{"compound": "CrF3", "space_group": "R-3c, No. 167", "method": "LDA", "largest spin moment on one atom [μB]": 2.971, "measured": "ordered moment 3 μB (for Cr, 4.2 K)"}
{"compound": "Sc2AlGaN4", "space_group": "Pmmm, No. 47", "method": "PBEsol", "density [g/cm³]": 4.938, "mean distance to the nearest neighbour [Å]": 2.148, "lattice constant a [Å]": 3.062, "lattice constant b [Å]": 4.346, "lattice constant c [Å]": 6.131, "mean distance from the Al site to its 6 nearest neighbours [Å]": 2.136}